According to ωB97M-V//PBE0-D3(BJ), the gas-phase reaction Ti(OMe)4 + SiH4 → TiH(OMe)3 + SiH3(OMe) (remark: not checked against measurements) has a 298 K reaction enthalpy of 55.8 kJ mol⁻¹, a Gibbs free energy of reaction at 298 K and 1 bar of 49 kJ mol⁻¹, a Gibbs free energy of reaction at 500 K and 1 bar of 42 kJ mol⁻¹ and a Gibbs free energy of reaction at 700 K and 1 bar of 34 kJ mol⁻¹. At the LAK + Boltzmann transport with a constant mean free path level, Bi2Pt3Se2 in #199 (r2SCAN-optimized geometry) (remark: the same calculation in r2SCAN missed its lab check) shows a 1/(e·abs(mean R_H)) at 295 K of 3.38 ×10²² cm⁻³ and a Hall mobility per nanometre of carrier mean free path (T = 295 K) of 0.565 cm²/Vs. According to r2SCAN+rVV10, polar orthorhombic (Pca21) ZrO2 with Ba on 3.12% of the cation sites and compensating vacancies on 1.56% of the O sites (fully relaxed (zero stress), one Zr31BaO63 SQS realization, single ferroelectric domain, Voigt axes 1 ∥ long lattice vector and 3 ∥ P counted from fluorite) (remark: not checked against measurements) has a 33 component of the piezoelectric strain tensor d of -2.6 pm/V, a 31 component of the piezoelectric strain tensor d of -2.3 pm/V, a 32 component of the piezoelectric strain tensor d of -4.2 pm/V, a 15 component of the piezoelectric strain tensor d of -3.2 pm/V, a 24 component of the piezoelectric strain tensor d of 7.6 pm/V and a d33,f of a substrate-clamped film along the c axis of -4.62 pm/V. According to BEEF-vdW on rescaled rev-vdW-DF2 geometries, a single B_Ir defect on a site 2.2 Å under the stepped (211) surface of Ir (boron relaxes away from the ideal site) (remark: the same calculation in rev-vdW-DF2 missed its lab check on pure metals; metastable, as the impurity lies over 1 eV lower away from the site) has an E_form(B_Ir) with respect to BH3(g) − 3/2 H2(g) and solid Ir of 0.08 eV and an E_seg (vs. equivalent site 4.6 Å deep, negative when this site is preferred) of -0.64 eV. At the CCSD(T)//ωB97X-D3(BJ) level, gaseous H2O2 (name: hydrogen peroxide) (remark: not checked against measurements) shows an EA (adiabatic, to the rearranged anion) of 1.15 eV and an anion vertical detachment energy (after anion rearrangement) of 3.03 eV. At the rev-vdW-DF2 level, EtCpH on Ru(10-11) (EtCpH: 1-ethylcyclopentadiene) (remark: this method missed its lab check) shows an E_ads (negative if bound) of -2.88 eV and a ΔE_f [CH4(g)/H2(g) reference] of 4.23 eV. According to HSE06 (partly with r2SCAN force constants) + T-matrix and Boltzmann transport, an As atom occupying a Mg lattice site in rock-salt magnesium oxide (defects of charge +3, ignoring scattering from mobile carriers) (remark: the same calculation in r2SCAN missed its lab check on dopants that give free carriers; the defect's scattering is probably a little low) has a defect concentration for a 10% reduction in lattice thermal conductivity at room temperature of 2.7e+19 cm^-3 and a defect concentration for a 50% reduction in lattice thermal conductivity at room temperature of 4e+20 cm^-3. At the PBEsol + non-self-consistent spin-orbit coupling on rescaled r2SCAN geometries level, a free-standing (111) slab, 0.73 nm thick, of Mo (molybdenum) in #229 (8 atomic layers thick, [10-1] transport direction, T = 300 K) (remark: not checked against measurements) shows a width-normalized ballistic conductance at ΔE_F = -0.2 eV of 6.91 G₀/nm, a width-normalized ballistic conductance at ΔE_F = -0.1 eV of 6.99 G₀/nm, a width-normalized ballistic conductance at ΔE_F = +0.1 eV of 4.49 G₀/nm and a width-normalized ballistic conductance at ΔE_F = +0.2 eV of 4.59 G₀/nm. According to r²SCAN, an O atom (bonded to 4 In; 3.69 Å from the defect) at interstitial H (charge -1; as H on metal; nearest metals In at 1.8 Å, In at 2.0 Å, In at 2.2 Å, In at 3.0 Å and In at 3.4 Å) in amorphous In2O3 (remark: such values missed their lab check; a learned potential made the glass; usually not the lowest form at this charge; includes a lasting rearrangement of the glass) has a nuclear quadrupole coupling constant C_Q of ¹⁷O of 1.40 MHz and a quadrupole asymmetry parameter η of 0.68. At the ωB97M-V//r2SCAN+rVV10 level, the reaction Y* + F* + HCOOH(g) → Y(HCOO)* + HF(g) at a top Y atom (originally bonded to 8 F) on (010) YF3 surface (periodic surface cell, 1.66 nm² in area) (remark: not checked against measurements) shows a ΔE of ligand uptake of -0.16 eV. At the transition-state theory on HSE06-D3(BJ)//r2SCAN+rVV10 level, the reaction O-H* + Ru(PhEt)(Et-chd) → O-Ru(PhEt)(Et-chd·H)* (Ru(PhEt)(Et-chd) = (1-ethyl-1,4-cyclohexadiene)(ethylbenzene)ruthenium) on non-crystalline Ta2O5 with 4.7 surface OH groups per square nanometer (at a gas pressure of 10 Pa, in a 1.27 nm² simulation cell) (remark: r2SCAN+rVV10 missed its lab check on sticking probabilities; a lower path may exist; a structure isn't fully relaxed; one patch of a glass that a learned potential made; the path runs on past a lower product; the slab has a lower form; with estimated vibrations) shows a log10(k_rev/s⁻¹) at 250 °C of 12.3. At the r2SCAN on HSE06 geometries level, the Au interstitial in β-silicon nitride in #176 (charge -2, spin 1/2, about Cs symmetry, nucleus: N with 3 Si at 1.69 to 1.82 Å, 1.82 Å from the atom with the most spin, mean of 2 alike) (remark: this charge is never the stable one) shows a ¹⁴N NQCC of -2.11 MHz and an integrated spin magnetization in the atom's Voronoi volume of 0.048 electrons. At the r2SCAN-D4//PBE0-D3(BJ) level, the gas-phase reaction CH3CH(OH)CH2NCH2 → CH2CHCH2NCH2 + H2O (remark: the same calculation in ωB97M-V missed its lab check on main-group barriers) shows a transition-state enthalpy relative to reactants at 298 K, one step of 253.7 kJ mol⁻¹. According to r2SCAN+rVV10, the etch step *Hf + *OH + HI(g) → *Hf-I + H2O(g) (HI turning OH into H2O) on hydroxylated m-HfO2(-111) with 2.3 terminal and 2.3 bridging OH/nm² (periodic surface cell, 1.31 nm² in area) has a d(Hf–I) of the new bond in the product of 2.92 Å. At the PBEsol level, the Au solute atom at the (111) surface of Ni (nickel) in #225 (substitutional Au in the Ni edge row of a close-packed step (type B, triangular microfacet), Au–Au spacing 7.3 Å along the step, unreconstructed vicinal (332) with 11.3 Å terraces) shows a μ(Au) of 0.0 Bohr magnetons. At the harmonic transition-state theory on optB88-vdW//rev-vdW-DF2 level, CHCHCHCHC* + O* → CCHCHCHC* + OH* on Co(0001) (remark: the same calculation in rev-vdW-DF2 missed its lab check on barriers; the program warned about an electronic state) shows a log10 of the forward rate constant in s⁻¹ at 200 °C, per site at unit coverages of 2.8, a log10 of the forward rate constant in s⁻¹ at 300 °C, per site at unit coverages of 4.7, a log10 of the forward rate constant in s⁻¹ at 400 °C, per site at unit coverages of 6.0 and a log10 of the site-normalized backward rate constant in s⁻¹ at unit coverages, 300 °C of 3.1. At the r2SCAN+rVV10 level, a 4-layer stack of WS2 in AbA BcB CaC AbA stacking (sites lettered from the bottom, anions in capitals) shows a vdW gap d_vdW between layers 1 and 2 from the bottom (atomic plane to atomic plane) of 3.131 Å, a vdW gap d_vdW between layers 2 and 3 from the bottom (atomic plane to atomic plane) of 3.123 Å and a vdW gap d_vdW between layers 3 and 4 from the bottom (atomic plane to atomic plane) of 3.132 Å. At the HSE06 level, an O vacancy with added 2 H near the interface of amorphous SiO2 on amorphous InGaZnO4 (model 2) (3.2 Å into the amorphous InGaZnO4 from interface 1) (remark: one site in one model; the passivant doesn't stay bonded at the defect; the defect moves or rebonds away from this site; its depth differs with its charge) shows a total spin moment in charge state +4 of 0.00 Bohr magnetons. At the PBEsol level, interstitial Pt in PtAl in P213 (remark: not checked against measurements) shows a defect formation energy (effective), E_f^eff, for the on-stoichiometry crystal at 300 °C of 4.14 eV. At the harmonic transition-state theory on optB88-vdW//rev-vdW-DF2 level, the H-transfer step from adsorbed CH3CH to the Pt(111) surface, CH3CH* → CH3C* + H* (remark: the same calculation in rev-vdW-DF2 missed its lab check on barriers) shows a log10 of the rate constant of the forward reaction in s⁻¹ at 200 °C of 10.6, a log10 of the rate constant of the forward reaction in s⁻¹ at 300 °C of 10.9, a log10 of the rate constant of the forward reaction in s⁻¹ at 400 °C of 11.2 and a log10 of the site-normalized backward rate constant in s⁻¹ at unit coverages, 300 °C of 3.5. At the HSE06 level, a native Zn interstitial in zincite (zinc oxide) (ground-state structure at each charge state q) (remark: not checked against measurements) shows a ΔE_f (q = +2, E_F = E_VBM) at a hydrostatic volume change ΔV/V_0 = -1.5% of 187 meV, a ΔE_f (q = +2, E_F = E_VBM) at a hydrostatic volume change ΔV/V_0 = +1.5% of -185 meV, a formation energy at -2% (001) biaxial strain relative to the unstrained crystal, charge state +2, Fermi level at the valence band maximum of 384 meV, a formation energy at +2% (001) biaxial strain relative to the unstrained crystal, charge state +2, Fermi level at the valence band maximum of -384 meV, a formation energy change ΔE_form at the VBM for defect charge +2 (uniaxial stress ∥ [100], -1% strain) of 86 meV and a formation energy change ΔE_form at the VBM for defect charge +2 (uniaxial stress ∥ [100], +1% strain) of -24 meV. At the r2SCAN-D4//ωB97X-D3(BJ) level, the gas-phase dissociation Ir(acac)(CO) → Ir(CO) + acac (acac: acetylacetonato) (remark: not checked against measurements) shows a bond dissociation energy at 0 K of 3.73 eV. According to HSE06 on r2SCAN geometries, a Ga atom (bonded to 4 O; 3.50 Å from the defect) at interstitial H (charge -1; as a hydroxyl; nearest metals Zn at 2.4 Å, Zn at 2.5 Å, In at 2.8 Å, In at 2.9 Å and In at 2.9 Å) in amorphous multicomponent oxide with In, Ga and Zn cations in a mole ratio of 2:2:1 (remark: such values missed their lab check; a learned potential made the glass; metals trap two of the electrons, and in HSE06 such forms are almost never as stable as charge +1; includes a lasting rearrangement of the glass) has a ⁷¹Ga quadrupolar coupling constant C_Q of -14.7 MHz. According to rev-vdW-DF2 on r2SCAN+rVV10 geometries, the reaction Si-O + NH3 → Si-NH2 + H-O of one molecule with one Si-O bond in H-free a-SiO_xC_y with 9 at.% C (cell composition Si42C10O64) (for one representative 1.61 Å Si–O bond, attacked Si coordinated by 4 O, leaving O by 2 Si, Si–O–Si angle 129°) (remark: the same calculation in r2SCAN+rVV10 missed its lab check on reaction energies; the glass is a bond-switching model; the attacked bond doesn't fully break) has an energy of reaction from the separated gas molecule and glass, negative when energetically favored of 0.91 eV.